With r2SCAN, we obtain for the Nb5S2(110) surface [I4/mmm] (4.7 Å thick film) a surface energy per unit area of 1.58 J m⁻².
Calculations on the ordered PbS0.25Se0.5Te0.25(11-20) surface [R3m] (4.3 Å thick film) with PBEsol yield a surface energy per unit area of 0.26 J m⁻².
Calculations on the MgIn2(010) surface [Cm] (8.4 Å thick film) with r2SCAN yield a surface energy per unit area of 0.51 J m⁻².
With PBEsol, we obtain for the (100) surface of RbLi2F3 [I4/mmm] (7.7 Å film) a surface energy per unit area of 0.41 J m⁻².
With r2SCAN+D3(BJ), we obtain for the Ba5Mg(110) surface [P4/mmm] (12.3 Å thick film) a surface energy per unit area of 0.38 J m⁻².
Calculations on the (100) surface of BaMg2Si2 [I4/mmm] (6.9 Å film) with r2SCAN+SOC yield a surface energy per unit area of 1.01 J m⁻².
With PET-OMat-S (machine-learned potential), we obtain for the Pt4Zn3Ga(100) surface [I4/mmm] (6.0 Å thick film) a surface energy per unit area of 1.34 J m⁻².
Calculations on the NiAuSn6(10-10) surface [R-3] (3.7 Å thick film) with r2SCAN+rVV10 yield a surface energy per unit area of 0.64 J m⁻².
Calculations on the (110) surface of MgYPt2 [Fm-3m] (4.7 Å film) with SevenNet-l3i5 (machine-learned potential) yield a surface energy per unit area of 0.86 J m⁻².
Calculations on the Co4AgSe8(001) surface [F-43m] (14.9 Å thick film) with PET-OMat-S (machine-learned potential) yield a surface energy per unit area of 0.29 J m⁻².
Calculations on the (110) surface of TiMnIrSn [F-43m] (4.4 Å film) with PBEsol (remark: doubtful) yield a surface energy per unit area of 1.69 J m⁻².
Calculations on the RbO8(100) surface [C2/m] (10.5 Å thick film) with HSE06 (remark: doubtful: it includes the strain energy of another functional's geometry) yield a surface energy per unit area of 0.03 J m⁻².
With MS1, we obtain for the (11-20) surface of BaPdCuSi [R3m] (6.3 Å film) (remark: doubtful: it includes the strain energy of another functional's geometry) a surface energy per unit area of 0.85 J m⁻².
With N12, we obtain for the ordered Cd0.8Zn0.2Te(010) surface [Cm] (6.8 Å thick film) (remark: doubtful: it includes the strain energy of another functional's geometry) a surface energy per unit area of 0.19 J m⁻².
Calculations on the TiNb2Mo3(110) surface [P4/mmm] (6.7 Å thick film) with PBEsol yield a surface energy per unit area of 2.72 J m⁻².
Calculations on the (100) surface of BaScSn [P4/nmm] (9.9 Å film) with PBEsol yield a surface energy per unit area of 0.83 J m⁻².
With HISS, we obtain for the (100) surface of In3BiTe4 [I4/mmm] (12.5 Å film) (remark: doubtful: it includes the strain energy of another functional's geometry) a surface energy per unit area of 0.23 J m⁻².
Calculations on the Ga4N3As(010) surface [Cm] (6.7 Å thick film) with HSE06 (remark: doubtful: it includes the strain energy of another functional's geometry) yield a surface energy per unit area of 0.54 J m⁻².
Calculations on the (100) surface of BaAu [Pnma] (4.1 Å film) with optB88-vdW (remark: doubtful: it includes the strain energy of another functional's geometry) yield a surface energy per unit area of 0.67 J m⁻².
With HSE06, we obtain for the FeAuSb4(010) surface [P2_1/c] (6.4 Å thick film) (remark: doubtful: it includes the strain energy of another functional's geometry) a surface energy per unit area of 0.41 J m⁻².
Calculations on the WMoC(10-10) surface [P-3m1] (7.9 Å thick film) with r2SCAN yield a surface energy per unit area of 3.13 J m⁻².
Calculations on the (0001) surface of RbMo3Se3 [P63/m] (6.7 Å film) with r2SCAN yield a surface energy per unit area of 0.88 J m⁻².
With vdW-DF-C09, we obtain for the (110) surface of BaMgGe [P213] (15.3 Å film) (remark: doubtful: it includes the strain energy of another functional's geometry) a surface energy per unit area of 0.83 J m⁻².
Calculations on the GaAlGe(110) surface [F-43m] (8.8 Å thick film) with PBEsol yield a surface energy per unit area of 0.75 J m⁻².
Calculations on the MgMnBi2S4Cl2(010) surface [C2/m] (3.8 Å thick film) with HSE06 (remark: not the ground state) yield a surface energy per unit area of 0.23 J m⁻².
Calculations on the (110) surface of Ca5Mg [P4/mmm] (11.1 Å film) with PBEsol yield a surface energy per unit area of 0.54 J m⁻².
Calculations on the NaAuC2(110) surface [P4/mmm] (13.1 Å thick film) with r2SCAN+D3(BJ) yield a surface energy per unit area of 0.34 J m⁻².
With LDA (VWN), we obtain for the Rh2CoAl3(110) surface [P4/mmm] (8.3 Å thick film) (remark: doubtful: it includes the strain energy of another functional's geometry) a surface energy per unit area of 2.31 J m⁻².
Calculations on the (100) surface of Sr3Al2Sn2 [Immm] (4.5 Å film) with PET-OMat-S (machine-learned potential) yield a surface energy per unit area of 0.65 J m⁻².
With PBEsol, we obtain for the (11-20) surface of ZrGe2O6 [P-31m] (9.8 Å film) a surface energy per unit area of 1.27 J m⁻².
With r2SCAN+rVV10+SOC, we obtain for the ordered Ga0.5Al0.5As0.5Sb0.5(100) surface [Pmm2] (14.6 Å thick film) (remark: doubtful: it includes the strain energy of another functional's geometry) a surface energy per unit area of 0.80 J m⁻².
Calculations on the Pt8Ag(100) surface [I4/mmm] (10.1 Å thick film) with EAM (force field) yield a surface energy per unit area of 2.15 J m⁻².